- LaAuSi in #194: HSE12s+SOC density of electronic states g(E) within roughly 0.4 eV on either side of the Fermi level 0.424 states/eV per atom
- TaPt$_9$Ga$_2$ in #123, Ga-site Cd (Cd$_{Ga}$), 1 out of 8: r2SCAN+SOC density of electronic states g(E) within roughly 0.4 eV on either side of the Fermi level 0.429 states/eV per atom
- La2Au4Al3Si in P-4m2: OFR2 density of electronic states g(E) within roughly 0.4 eV on either side of the Fermi level 0.493 states/eV per atom
- LaTiPO in #129, La-site Zr (Zr$_{La}$), 1 out of 8: DFT-r2SCAN density of electronic states g(E) within roughly 0.4 eV on either side of the Fermi level 0.478 states/eV per atom
- PuO2 in Fm-3m, Cl substituting for O, 1 in 16: DFT-HSE06 (remark: doubtful: the cells may be in different spin or electronic states, so their differences needn't come from the stated change) density of electronic states g(E) within roughly 0.4 eV on either side of the Fermi level 0.349 states/eV per atom
- WRu$_2$Ir in #63: DFT (LDA) density of electronic states g(E) within roughly 0.4 eV on either side of the Fermi level 0.661 states/eV per atom
- SrLaPt$_2$P$_2$ in #164, neutral Sr-on-La antisite defect (Sr$_{La}$), supercell of 24 atoms: DFT-PBEsol density of electronic states g(E) within roughly 0.4 eV on either side of the Fermi level 0.425 states/eV per atom
- SrLaGa$_2$ in #2: r2SCAN+SOC density of electronic states g(E) within roughly 0.4 eV on either side of the Fermi level 0.705 states/eV per atom